First-principles data

Crystal; Space group; Case; Functional; Remark; Result; experiment
orthorhombic Ti₂Co₃Al; Cmmm; (100)-oriented surface, 4.1 Å thick layer; PBEsol+DMFT; -; "largest lasting moment of a d shell in the paramagnet 0.282 μB; largest instantaneous moment of a d shell 1.626 μB; mass enhancement of the quasiparticles 1.387"; -
tetragonal MgNi₃; P4̄m2; neutral vacancy on the nickel sublattice (12-fold site), 24-atom simulation cell, Mg-rich chemical potentials; HSE06; doubtful: it includes the strain energy of another functional's geometry; defect formation energy 0.9 eV; -
orthorhombic TiTa₂B₄; Immm; -; HSE06; -; density of states within about 0.4 eV of the Fermi level 0.153 states/eV per atom; -
cubic Ba₃CaAu; Pm3̄m; -; HSE06; -; density of states within about 0.4 eV of the Fermi level 1.030 states/eV per atom; -
monoclinic Pd₂Cu₂In; C2/m; -; r²SCAN; -; volume 15 Å³ per atom; -
monoclinic Ag₂In₂Se₃S; Pc; -; r²SCAN; -; calculated band gap 0.6 eV; -
DyCu2Si2; I4/mmm; (100) surface, 3.9 Å film; r²SCAN; doubtful: the cell isn't fully relaxed; "density of states within about 0.2 eV of the Fermi level 1.387 states/eV per atom; spin polarisation near the Fermi level -72.22 %; largest spin moment on one atom 4.583 μB"; -
orthorhombic distrontium copper trioxide (Sr₂CuO₃); Immm; -; r2SCAN+rVV10; -; density of states within about 0.4 eV of the Fermi level 0.125 states/eV per atom; -
monoclinic Ag₇Cu₂; C2/m; (100)-oriented surface, 13.0 Å thick layer; PET-MAD-S 1.6 (machine-learned potential); -; surface energy 1.3 J/m²; -
γ-Ba₄Ta₂O₉; P6₃/m; indium replacing tantalum, site fraction 1/4; r2SCAN+D3(BJ); -; "net spin moment of the cell 2 μB; largest spin moment on one atom 0.565 μB"; -
monoclinic LaYSc₂O₈; Cm; -; HSE06+BSE; -; "reflectance at 589 nm 13.11 %; refractive index at 589 nm 2.135"; -
orthorhombic K₂TiF₅; Immm; (100)-oriented surface, 4.0 Å thick layer; PBEsol; -; electron affinity 1.5 eV; -
trigonal NbTi₂SiC₄; P3m1; -; PET-OMAD-S (machine-learned potential); without LO-TO splitting; top optical phonon 716 cm⁻¹; -
monoclinic ZrTi₄NbN₆; P2/m; -; vdW-DF-cx; -; density of states within about 0.4 eV of the Fermi level 0.452 states/eV per atom; -
rhombohedral OsTlO₃; R3̄; (101̄1)-oriented surface, 9.0 Å thick layer; HSE06; -; ionization potential 4.2 eV; -
cubic Ra₂YOsO₆; Fm3̄m; nitrogen replacing oxygen, site fraction 1/18; r²SCAN; not the ground state; "lattice constant a 8.467 Å; mean distance from the doped site to its nearest neighbour 1.735 Å; change in volume per atom 0.206 %"; -
Cu3Ge; P63/mmc; (10-10) surface, 13.6 Å film; PBEsol; -; density of states within about 0.2 eV of the Fermi level 0.339 states/eV per atom; -
rhombohedral RbK₄CuSb₂; R3̄m; (101̄0)-oriented surface, 8.5 Å thick layer; HSEsol; -; calculated band gap 0.0 eV; -
SrPb2Te3; P-3m1; -; HSE06; -; "lattice constant a 4.655 Å; lattice constant c 11.43 Å"; -
C40 titanium disilicide; -; (112̄0)-oriented surface, 6.2 Å thick layer; HSE06; doubtful: it includes the strain energy of another functional's geometry; surface energy 2.0 J/m²; -
tetragonal LaCuPdSb₂; P4/nmm; neutral copper antisite on the antimony site (4-fold site), 40-atom host supercell, chemical potentials taken from the elemental phases; r2SCAN+D3(BJ); -; defect formation energy 0.4 eV; -
cubic MgHf₃N₄; Pm3̄m; neutral vacancy on the nitrogen sublattice (next to 6 Hf), 32-atom host supercell, chemical potentials taken from the elemental phases; PBEsol; doubtful; defect formation energy 3.7 eV; -
L12 trinickel silicide; -; (311)-oriented surface, 5.2 Å thick layer; r²SCAN; -; density of states within about 0.2 eV of the Fermi level 0.833 states/eV per atom; -
monoclinic FeCoAs₄; P2/m; -; r²SCAN; doubtful: the average over energy may be far from the value at the Fermi level itself, and can even change the other way; density of states within about 0.4 eV of the Fermi level 0.204 states/eV per atom; -
wurtzite-stannite copper zinc silicon selenide; -; lead replacing silicon, site fraction 1/4; optB86b-vdW; -; "calculated widest gap near the Fermi level 0.392 eV; calculated gap between filled and empty levels 0.024 eV"; undoped Cu2ZnSiSe4 (wurtz-stannite, Pmn21): band gap 2.2 eV (indirect, E parallel to c, extrapolated to 0 K)
tetragonal Ru₃RhAl₄; P4/mmm; zinc replacing aluminum (next to 4 Rh and 4 Ru), site fraction 1/16; HSE06; -; substitution energy 2.0 eV; -
cubic TaRhCoZn; F4̄3m; (110)-oriented surface, 8.5 Å thick layer; optPBE-vdW; -; "density of states within about 0.2 eV of the Fermi level 0.647 states/eV per atom; largest spin moment on one atom 0.000 μB"; -
pyrite-type GeN2; Pa-3; C substituting for Ge, 1 in 16; PET-OMAD-S (machine-learned potential); -; substitution energy 5.5 eV; -
B20 PdAl; -; -; r²SCAN; doubtful; density of states within about 0.4 eV of the Fermi level 0.214 states/eV per atom; -
tetragonal V₄Cr₃Ga; P4/mmm; neutral chromium antisite on the gallium site, 32-atom simulation cell; TM; -; density of states within about 0.4 eV of the Fermi level 0.940 states/eV per atom; -
monoclinic Sn₅Se₇; C2/m; -; PBEsol; doubtful; density of states within about 0.4 eV of the Fermi level 0.313 states/eV per atom; -
ZrTaMo14; Cmmm; neutral Mo vacancy (site 4 of 6), 32-atom cell, from the pure elements; r²SCAN; -; defect formation energy 3.4 eV; -